Compound; Case; Theory; Remark; Result
aqueous acid etch step on an oxidized Ti nitride surface (cluster Ti(OH)₃-NHTi(OH)₃, Ti-N bond hydrolyzed with H₃O⁺); reactants plus 3 explicit H2O, etchant conc. 1 M, hydrolysis route; PBE0-D3(BJ)/SMD//B3LYP-D4; "this method missed its lab check; rough, as its top isn't a saddle; the metal has fewer neighbors than in many solids, so may react far more easily than its film; the metal may hold too few waters; ωB97M-V's barriers on metals are below measured ones; forms with a further bridge, which can be much lower, were left out"; "Gibbs free energy of activation ΔG‡ at 25 °C for the greatest climb from the reactants or any previously reached minimum 26.0 kJ mol⁻¹; base-10 logarithm of the per-bond Eyring rate in s⁻¹ at 25 °C and an etchant concentration of 1 mol L⁻¹ 8.2"
Sc–N bond breaking in Sc(OH)₂(H₂O)-NHSc(OH)₂(H₂O) (ScN model cluster) by H₂O₂(aq) with its O–O bond retained; with 3 extra explicit water molecules and 1 M etchant, route where the new group first attaches to the metal; LC-ωPBE-D3(BJ)/SMD//B3LYP-D4; "this method missed its lab check; the metal has fewer neighbors than in many solids, so may react far more easily than its film; the metal may hold too few waters; ωB97M-V's barriers on metals are below measured ones; forms with a further bridge, which can be much lower, were left out"; "free energy of activation ΔG_act (25 °C, max. rise from reactants or any prior minimum, even off-path) 55.5 kJ mol⁻¹; base-10 logarithm of the per-bond Eyring rate in s⁻¹ at 25 °C and an etchant concentration of 1 mol L⁻¹ 3.1"
H₃PO₄-assisted Si-N hydrolysis step in aqueous etching of SiCN (modeled by the SiF₃-N(CH₃)SiH₃ cluster); 3 additional explicit H₂O, etchant at 1 mol L⁻¹, alternative pathway (associative) rather than the lowest found; LC-ωPBE-D3(BJ)/SMD//B3LYP-D4; "this method missed its lab check; rough, as a constrained structure stands in for a saddle; ωB97M-V's Si-N barriers are far below those from measured etch rates"; Gibbs free energy of activation ΔG‡ at 25 °C for the greatest climb from the reactants or any previously reached minimum 56.4 kJ mol⁻¹
aqueous-phase Si–C bond cleavage by H2O in a SiF₃-CH₃ cluster model of low-k organosilicate glass; 1 further explicit water, in pure water, an alternative to the lowest path found, associative path; PBE0-D3(BJ)/SMD//B3LYP-D4; "this method missed its lab check; a structure keeps a stray imaginary mode"; Gibbs free energy of activation ΔG‡ at 25 °C for the greatest climb from the reactants or any previously reached minimum 158.5 kJ mol⁻¹
NH₃-assisted oxidation by H₂O₂ in water of the Si-Ge bond in a SiH(OH)₂-GeH₃ cluster representing SiGe; 3 more explicit waters, c(etchant) = 1 mol/L, etchant preassembled, oxidation in multiple steps; LC-ωPBE-D3(BJ)/SMD//B3LYP-D4; "this method missed its lab check; ωB97M-V's barriers for Ge and SiGe are far above those from measured etch rates"; "Gibbs free energy of activation ΔG‡ at 25 °C for the greatest climb from the reactants or any previously reached minimum 75.0 kJ mol⁻¹; lg(k/s⁻¹) per bond from Eyring theory at 25 °C and c(preassociated etchant) = 1 mol/L -0.3"
breaking of the Sn-O bond in a cluster model of SnO₂, SnF₃-OSn(OH)₃, by HF with H₃O⁺ participation in the aqueous phase; microsolvated by 3 additional H2O, c(preassociated etchant) = 1 mol/L, entering ligand first adds to the metal center; ωB97M-V/SMD//B3LYP-D4; "this method missed its lab check; the metal has fewer neighbors than in many solids, so may react far more easily than its film; the metal may hold too few waters; ωB97M-V's barriers on metals are below measured ones; forms with a further bridge, which can be much lower, were left out"; "Gibbs free energy of activation ΔG‡ at 25 °C for the greatest climb from the reactants or any previously reached minimum 60.2 kJ mol⁻¹; lg(k/s⁻¹) per bond from Eyring theory at 25 °C and c(preassociated etchant) = 1 mol/L 2.2"
H₂SO₄-promoted Si–N hydrolysis of the silicon nitride model cluster Si(NHSiH₃)₂F-NHSiH₃ in water; 1 M pre-complexed etchant, +3 explicit H2O, associative route, alternative to the lowest route found; LC-ωPBE-D3(BJ)/SMD//B3LYP-D4; "this method missed its lab check; rough, as a constrained structure stands in for a saddle; ωB97M-V's Si-N barriers are far below those from measured etch rates"; Gibbs free energy of activation ΔG‡ at 25 °C for the greatest climb from the reactants or any previously reached minimum 40.8 kJ mol⁻¹
splitting of the silicon model compound Si(SiH₃)(OH)₂-SiH₃ at the Si-Si bond by the F⁻ anion in water; associative pathway, 6 additional explicit waters, etchant concentration 1 mol/L; ωB97M-V/SMD//B3LYP-D4; this method missed its lab check; "Gibbs free energy of activation ΔG‡ at 25 °C for the greatest climb from the reactants or any previously reached minimum 34.4 kJ mol⁻¹; base-10 logarithm of the per-bond Eyring rate in s⁻¹ at 25 °C and an etchant concentration of 1 mol L⁻¹ 6.8; log10 of the bimolecular Eyring rate constant per bond (L mol⁻¹ s⁻¹, 25 °C, dilute limit) 6.8"
the aqueous cleavage of the Si-Si bond of SiF3-SiF3 (a cluster model of silicon) by water; 3 further explicit waters, in pure water, associative path; r²SCAN-D4/SMD//B3LYP-D4; this method missed its lab check; "Gibbs free energy of activation ΔG‡ at 25 °C for the greatest climb from the reactants or any previously reached minimum 60.2 kJ mol⁻¹; log₁₀(k_TST/s⁻¹) per bond (pure H₂O, 25 °C) 2.3"
Si–N bond cleavage in water of the SiRN model cluster Si(SiH₃)₂(NH₂)–NHSiH₃ by HF; associative pathway, 3 additional explicit waters, etchant concentration 1 mol/L; r²SCAN-D4/SMD//B3LYP-D4; "this method missed its lab check; probably overstates the barrier, as another protonated group would leave first; a lower path may exist; ωB97M-V's Si-N barriers are far below those from measured etch rates"; "Gibbs free energy of activation ΔG‡ at 25 °C for the greatest climb from the reactants or any previously reached minimum 60.5 kJ mol⁻¹; base-10 logarithm of the per-bond Eyring rate in s⁻¹ at 25 °C and an etchant concentration of 1 mol L⁻¹ 2.2"
breaking of the Sn-O bond in a cluster model of SnO₂, Sn(OH)₂F-OSn(OH)₃, on reaction with HF₂⁻ in the aqueous phase; extra explicit H2O: 3, etchant: 1 mol/L, path: alternative to lowest found, mechanism: metal binds incoming group first; LC-ωPBE-D3(BJ)/SMD//B3LYP-D4; "this method missed its lab check; the metal has fewer neighbors than in many solids, so may react far more easily than its film; the metal may hold too few waters; ωB97M-V's barriers on metals are below measured ones; forms with a further bridge, which can be much lower, were left out"; Gibbs free energy of activation ΔG‡ at 25 °C for the greatest climb from the reactants or any previously reached minimum 81.4 kJ mol⁻¹
splitting of Si(OH)₃–CH₃ (a cluster mimicking low-k organosilica) at the Si–C bond by HF₂⁻ under aqueous conditions; associative pathway, 4 additional explicit waters, etchant concentration 1 mol/L; LC-ωPBE-D3(BJ)/SMD//B3LYP-D4; this method missed its lab check; "Gibbs free energy of activation ΔG‡ at 25 °C for the greatest climb from the reactants or any previously reached minimum 163.3 kJ mol⁻¹; base-10 logarithm of the per-bond Eyring rate in s⁻¹ at 25 °C and an etchant concentration of 1 mol L⁻¹ -15.8"
Si-O scission by HF₂⁻(aq) in SiF₃-OSn(OH)₃ (Sn silicate cluster); 3 additional explicit water molecules, 1 M etchant, associative mechanism, second alternative to the lowest pathway found; LC-ωPBE-D3(BJ)/SMD//B3LYP-D4; "this method missed its lab check; the metal has fewer neighbors than in many solids, so may react far more easily than its film; the metal may hold too few waters; forms with a further bridge, which can be much lower, were left out"; Gibbs free energy of activation ΔG‡ at 25 °C for the greatest climb from the reactants or any previously reached minimum 48.7 kJ mol⁻¹
breaking of the Si-O bond in a cluster model of SiO₂, Si(OSiH₃)(OH)F-OSiH₃, on reaction with H₂F₃⁻ in the aqueous phase; associative pathway, 3 additional explicit waters, etchant concentration 1 mol/L; LC-ωPBE-D3(BJ)/SMD//B3LYP-D4; this method missed its lab check; "Gibbs free energy of activation ΔG‡ at 25 °C for the greatest climb from the reactants or any previously reached minimum 48.1 kJ mol⁻¹; base-10 logarithm of the per-bond Eyring rate in s⁻¹ at 25 °C and an etchant concentration of 1 mol L⁻¹ 4.4"
aqueous cleavage of the Si-Si bond of SiH(OSiH3)(SiH3)-SiH3 (a cluster model of silicon's native oxide) by F⁻ with NH4⁺; extra explicit H2O: 3, etchant: 1 M and preassociated, path: direct, adduct-free, not the lowest found; PBE0-D3(BJ)/SMD//B3LYP-D4; this method missed its lab check; Gibbs free energy of activation ΔG‡ at 25 °C for the greatest climb from the reactants or any previously reached minimum 77.8 kJ mol⁻¹
the aqueous cleavage of the Si-O bond of Si(OH)3-OAs(OH)2 (a cluster model of arsenic-doped oxide) by HO2⁻ (keeping its O-O bond); 3 further explicit waters, etchant at 1 mol/L, associative path; ωB97M-V/C-PCM//B3LYP-D4; this method missed its lab check; "Gibbs free energy of activation ΔG‡ at 25 °C for the greatest climb from the reactants or any previously reached minimum 40.6 kJ mol⁻¹; base-10 logarithm of the per-bond Eyring rate in s⁻¹ at 25 °C and an etchant concentration of 1 mol L⁻¹ 5.7"
acid hydrolysis of the Ga–O bond in the Ga₂O₃ cluster model Ga(OH)F(H₂O)-OGa(OH)₂(H₂O) by aqueous H₃O⁺; reactants plus 3 explicit H2O, etchant conc. 1 M, hydrolysis route; LC-ωPBE-D3(BJ)/SMD//B3LYP-D4; "this method missed its lab check; the metal has fewer neighbors than in many solids, so may react far more easily than its film; the metal may hold too few waters; ωB97M-V's barriers on metals are below measured ones; forms with a further bridge, which can be much lower, were left out"; "Gibbs free energy of activation ΔG‡ at 25 °C for the greatest climb from the reactants or any previously reached minimum 51.5 kJ mol⁻¹; base-10 logarithm of the per-bond Eyring rate in s⁻¹ at 25 °C and an etchant concentration of 1 mol L⁻¹ 3.8"
the aqueous oxidation of the Cd-Se bond of Cd(OH)(H2O)2-SeH (a cluster model of CdSe) by H2O2; 3 further explicit waters, etchant at 1 mol/L, a second alternative to the lowest path found, multistep oxidation; r²SCAN-D4/SMD//B3LYP-D4; "this method missed its lab check; the vibrations don't confirm a saddle; the metal has fewer neighbors than in many solids, so may react far more easily than its film; the metal may hold too few waters; ωB97M-V's barriers on metals are below measured ones"; Gibbs free energy of activation ΔG‡ at 25 °C for the greatest climb from the reactants or any previously reached minimum 63.7 kJ mol⁻¹
aqueous-phase scission of the zinc–sulfur bond in Zn(OH)(H₂O)₂-SH (a molecular model for ZnS) by H₃PO₄; with 3 extra explicit water molecules and 1 M etchant, route where the new group first attaches to the metal; ωB97M-V/SMD//B3LYP-D4; "this method missed its lab check; the metal has fewer neighbors than in many solids, so may react far more easily than its film; the metal may hold too few waters; ωB97M-V's barriers on metals are below measured ones"; "Gibbs free energy of activation ΔG‡ at 25 °C for the greatest climb from the reactants or any previously reached minimum 55.5 kJ mol⁻¹; base-10 logarithm of the per-bond Eyring rate in s⁻¹ at 25 °C and an etchant concentration of 1 mol L⁻¹ 3.1"
Cd–Te bond oxidation in Cd(OH)(H₂O)₂-TeH (CdTe cluster model) by aqueous Br₂; extra explicit H2O: 3, etchant: 1 mol/L, reaction type: multistep oxidation; ωB97M-V/C-PCM//B3LYP-D4; "this method missed its lab check; rough, as its top isn't a saddle; the metal has fewer neighbors than in many solids, so may react far more easily than its film; the metal may hold too few waters; ωB97M-V's barriers on metals are below measured ones"; "Gibbs free energy of activation ΔG‡ at 25 °C for the greatest climb from the reactants or any previously reached minimum 10.3 kJ mol⁻¹; base-10 logarithm of the per-bond Eyring rate in s⁻¹ at 25 °C and an etchant concentration of 1 mol L⁻¹ 11.0"
the aqueous cleavage of the Ti-O bond of Ti(OH)3-OTi(OH)3 (a cluster model of TiO2) by HF; 3 further explicit waters, etchant at 1 mol/L, a path on which the metal first binds the new group; r²SCAN-D4/SMD//B3LYP-D4; "this method missed its lab check; the metal has fewer neighbors than in many solids, so may react far more easily than its film; the metal may hold too few waters; ωB97M-V's barriers on metals are below measured ones; forms with a further bridge, which can be much lower, were left out"; "Gibbs free energy of activation ΔG‡ at 25 °C for the greatest climb from the reactants or any previously reached minimum 54.6 kJ mol⁻¹; base-10 logarithm of the per-bond Eyring rate in s⁻¹ at 25 °C and an etchant concentration of 1 mol L⁻¹ 3.2"
Si–Si bond cleavage by HF in water at the (100)-like SiH₂-Si edge site of the H-terminated Si10 cage cluster; associative pathway, 3 additional explicit waters, etchant concentration 1 mol/L; LC-ωPBE-D3(BJ)/SMD//B3LYP-D4; "this method missed its lab check; rough, as its top isn't a saddle"; "Gibbs free energy of activation ΔG‡ at 25 °C for the greatest climb from the reactants or any previously reached minimum 108.0 kJ mol⁻¹; base-10 logarithm of the per-bond Eyring rate in s⁻¹ at 25 °C and an etchant concentration of 1 mol L⁻¹ -6.1"
aqueous cleavage of the Si-C bond of Si(OH)2F-CH2SiH3 (a cluster model of SiC or SiCO) by HF with H3O⁺; extra explicit H2O: 3, etchant: 1 mol/L, preassociated, mechanism: associative; LC-ωPBE-D3(BJ)/SMD//B3LYP-D4; this method missed its lab check; "Gibbs free energy of activation ΔG‡ at 25 °C for the greatest climb from the reactants or any previously reached minimum 154.7 kJ mol⁻¹; lg(k/s⁻¹) per bond from Eyring theory at 25 °C and c(preassociated etchant) = 1 mol/L -14.3"
breaking of the Sc-O bond in a cluster model of Sc₂O₃, ScF₂(H₂O)-OSc(OH)₂(H₂O), on reaction with HF₂⁻ in the aqueous phase; with 3 extra explicit water molecules and 1 M etchant, route where the new group first attaches to the metal; ωB97M-V/SMD//B3LYP-D4; "this method missed its lab check; the metal has fewer neighbors than in many solids, so may react far more easily than its film; the metal may hold too few waters; ωB97M-V's barriers on metals are below measured ones; forms with a further bridge, which can be much lower, were left out"; "Gibbs free energy of activation ΔG‡ at 25 °C for the greatest climb from the reactants or any previously reached minimum 38.7 kJ mol⁻¹; base-10 logarithm of the per-bond Eyring rate in s⁻¹ at 25 °C and an etchant concentration of 1 mol L⁻¹ 6.0"